First-principles data

r2SCAN+rVV10 run on Zn₃AgKS₂O₂ (No. 8) finished: formation enthalpy = -1.06 eV per atom
optB88-vdW run on InAuZr (No. 194) (remark: doubtful: it includes the strain energy of another functional's geometry) finished: formation enthalpy = -0.44 eV per atom
HSE06 run on Pd₂ScMg₂ (No. 12), uniaxially strained by +1.6% along [001] finished: volume = 17.7 Å^3/atom
PBEsol run on PbSn₄SeTe₄ (No. 160) finished: volume = 30.5 Å^3/atom
PET-OMAD-S (machine-learned potential) run on Na₄SeS (No. 123) finished: bulk modulus B = 25 GPa
SevenNet-l3i5 (machine-learned potential) run on Mn3FeNi2 (P4/mmm), +1.5% biaxial strain in the (110) plane finished: volume = 11.7 Å^3/atom
PBEsol run on Na2ZnSiSe4 (I-4) finished: C44 = 16.94 GPa
PET-MAD-S 1.6 (machine-learned potential) run on SnCa₃Ge₂Te₆ (No. 1) finished: isotropic aggregate VS = 2.115 km/s, Debye temperature from elastic wave velocities = 220.8 K
r2SCAN run on niobium gallium carbide MAX phase (No. 194), +2.4% (10-10) biaxial strain, out-of-plane dimension fixed finished: DOS near EF (about ±0.2 eV) = 0.444 states/eV per atom, strain-induced change in total energy = 21.69 meV/atom, ⟨σ∥⟩ (tension positive) = 9.428 GPa
PET-OMat-S (machine-learned potential) run on MgBeHg2S4 (I-42m) finished: volume = 22.2 Å^3/atom
vdW-DF-C09 run on Ag₂Pd₄La (No. 139) finished: volume = 17.7 Å^3/atom
PBEsol run on TaP (tantalum monophosphide) (No. 109), uniaxially strained by -1.2% along [001] finished: volume = 15.4 Å^3/atom